{"formula": "α-cristobalite SiO2(101) with 4.9 single silanols per nm²", "case": "etch step (*O)SiF3 + CF4(g) → *OCF3 + SiF4(g) (CF4 breaking the last Si-O back bond; once the site has reacted with 2 HF), 1.63 nm² cell", "xc": "RPBE//r2SCAN+rVV10", "remark": "not checked against measurements", "reactant adsorption energy (negative if bound) [eV]": 0.25, "reaction energy from separated reactants to separated products [eV]": -0.20, "energy of the adsorbed products relative to the separated reactants [eV]": 0.37, "desorption energy of the gas-phase product [eV]": -0.58}
{"formula": "Si(100)-(2×1) passivated with one F per dimer atom (two per dimer)", "case": "etch step F2(g) → F (on a further Si and a further Si) + F (on the site's own Si), with the surface's Si-Si parted (the first reaction of F2 near the Si-Si back bond of (*Si)2SiF2; once the site has reacted with 1 F2), 1.18 nm² cell", "xc": "r2SCAN+rVV10", "remark": "not checked against measurements", "adsorption energy before reaction (negative if bound) [eV]": -0.18, "reaction energy ΔEr from the isolated reactants to the product [eV]": -6.04}
{"formula": "hydrogen-passivated (2×1) reconstruction of the silicon (001) surface, outside the reaction site", "case": "reaction SnH4(g) → SnH3* + H* (dissociative adsorption; SnH3 goes to the Ge atom and H to the Si atom) at the two atoms of one dimer (bare Si and bare Ge), 2.36 nm² cell", "xc": "ωB97M-V//r2SCAN+rVV10 with a CCSD(T) cluster correction", "remark": "not checked against measurements", "adsorption energy before reaction (negative if bound) [eV]": -0.67, "overall reaction energy, from the separated reactants to the product [eV]": -2.63}
{"formula": "β-Si3N4(0001) terminated with 6.0 NH2 and 6.0 NH groups per nm²", "case": "reaction N-H* + SiMe3(NHSiMe3) → N-SiMe2(NHSiMe3)* + CH4 (first ligand exchange), 1.50 nm² cell", "xc": "rev-vdW-DF2//r2SCAN+rVV10", "remark": "not checked against measurements", "reactant adsorption energy (negative if bound) [eV]": -0.55, "reaction energy from separated reactants to separated products [eV]": -1.20, "ΔE (separated reactants → adsorbed products, before desorption) [eV]": -1.38, "gaseous product desorption energy [eV]": 0.18}
{"formula": "wurtzite ZnO(0001) with a bridging hydroxyl coverage of 5.6 OH/nm²", "case": "reaction O-H* + SnI4 → O-SnI3* + HI (first ligand exchange), 1.08 nm² cell", "xc": "r2SCAN+rVV10", "remark": "not checked against measurements; the polar slab has an unscreened field", "adsorption energy before reaction (negative if bound) [eV]": -3.07, "reaction energy from separated reactants to separated products [eV]": -1.08, "reaction energy ΔE, separated reactants → adsorbed products (before desorption) [eV]": -1.19, "product desorption energy [eV]": 0.11}
{"formula": "vicinal 4H-SiC(0001) surface with bilayer steps and H termination", "case": "reaction SiH2(g) + H* → SiH3* (insertion in a surface bond) at a surface C atom at a step's edge, 2.62 nm² cell", "xc": "r2SCAN+rVV10", "remark": "not checked against measurements; a structure isn't fully relaxed", "adsorption energy before reaction (negative if bound) [eV]": -0.29, "overall reaction energy, from the separated reactants to the product [eV]": -2.43}